DFT results

compound & space group & case & functional & remark & result \\
\hline
trigonal ZrPtS$_{3}$Te & P3m1, #156 & +1% biaxial strain in the (0001) plane, other dimensions held & HSE06+D3(BJ) & - & theoretical smallest direct gap 0.855 eV; energy relative to the unstrained cell 2.417 meV/atom; mean in-plane stress, positive in tension 1.830 GPa \\
Cu5Ge & R32 & +2.4% biaxial strain in the (0001) plane & r²SCAN & - & density of states within about 0.2 eV of the Fermi level 0.302 states/eV per atom; energy relative to the unstrained cell 10.74 meV/atom; mean in-plane stress, positive in tension 5.553 GPa \\
LaHS2 & P21/m & -3% uniaxial strain along [100] & PBEsol & without LO-TO splitting & top optical phonon 2556 cm-1 \\
orthorhombic Sc$_{2}$MnRu$_{3}$Si$_{4}$ & C222, #21 & - & MACE-MPA-0 (machine-learned potential) & - & energy of formation -0.74 eV/atom \\
monoclinic SrSnHgO$_{2}$I$_{2}$ & Cm, #8 & - & PBEsol & - & volume 24.7 Å³/atom \\
monoclinic Hf$_{2}$ZrSeS$_{5}$ & Cm, #8 & - & GW (G₀W₀@r2SCAN) & - & theoretical band gap 1.72 eV \\
Ga2Al2PSb3 & P3m1 & - & PBEsol & - & lowest optical phonon at the zone centre (negative if imaginary) 36.78 cm⁻¹; mean lattice thermal conductivity at 300 K 16.17 W/(m K); lattice thermal conductivity across the c axis at 300 K 18.77 W/(m K); mean lattice thermal conductivity at 300 K with a single isotope of each element 16.43 W/(m K) \\
hexagonal FrInTe$_{2}$ & P6$_{3}$/mmc, #194 & - & HSE06 & - & energy of formation -0.66 eV/atom \\
cubic La$_{4}$Ni$_{3}$PtBi$_{4}$ & P$\bar{4}$3m, #215 & - & HSE06 & - & theoretical band gap 0.35 eV \\
rhombohedral MgYCu$_{3}$Ag & R3m, #160 & - & r²SCAN & - & density of states within about 0.2 eV of the Fermi level 0.433 states/eV per atom \\
Rh2NiIn4 & I4/mmm & - & SevenNet-0 (machine-learned potential) & - & shear modulus (Hill average) 24.30 GPa; Young's modulus (Hill average) 68.03 GPa; elastic constant C11 129.9 GPa; elastic constant C12 102.2 GPa; elastic constant C13 103.7 GPa; elastic constant C33 141.8 GPa \\
tetragonal MnPt$_{8}$ & I4/mmm, #139 & +4.5% shear strain between [100] and [001] & HISS & - & density of states within about 0.2 eV of the Fermi level 0.415 states/eV per atom; spin polarisation near the Fermi level -14.89 %; largest spin moment on one atom 4.381 μB \\
hexagonal RbY$_{2}$TlS$_{4}$ & P$\bar{6}$m2, #187 & - & r²SCAN & - & volume 26.8 Å³/atom \\
monoclinic Ti$_{2}$Ge$_{2}$O$_{7}$ & C2/m, #12 & on the lattice of Ti2Si2O7 & PBEsol+SOC & - & density of states within about 0.4 eV of the Fermi level 0.466 states/eV per atom; largest spin moment on one atom 0.829 μB; largest orbital moment on one atom, in size 0.015 μB \\
trigonal YScAlN$_{3}$ & P3m1, #156 & +1.6% uniaxial strain along [1-100] & LAK & - & theoretical band gap 0.97 eV \\
monoclinic SrCaAl$_{2}$Si$_{2}$O$_{8}$F$_{2}$ & C2, #5 & - & PBEsol & - & theoretical smallest direct gap 5.217 eV \\
rhombohedral NaSr$_{2}$O$_{6}$I & R$\bar{3}$, #148 & - & r2SCAN+D4 & - & volume 13.4 Å³/atom \\
hexagonal PtAuAg$_{2}$ & P$\bar{6}$m2, #187 & - & r²SCAN & - & phonon-limited resistivity at 300 K 3.7 μΩ cm \\
tetragonal Ti$_{2}$PtAu & P4/mmm, #123 & - & PBEsol & - & elastic Debye temperature 320.7 K \\
tetragonal K4Na4SOSe2 & #107 & - & PBEsol & - & mean electron mass 0.28 m_e \\
rhombohedral WMoSi$_{3}$C$_{5}$ & R3m, #160 & - & PBEsol+DMFT & - & largest lasting moment of a d shell in the paramagnet 0.152 μB; largest instantaneous moment of a d shell 1.741 μB; mass enhancement of the quasiparticles 1.057 \\
Cd4SSeTe2 & P3m1 & - & MACE-MPA-0 (machine-learned potential) & - & bulk modulus 38 GPa \\
MoVSi & P4/nmm & - & PBEsol+SOC & - & density of states within about 0.2 eV of the Fermi level 0.679 states/eV per atom \\
Pb2CdS3 & P-3m1 & - & HSE06 & - & theoretical smallest direct gap 1.341 eV \\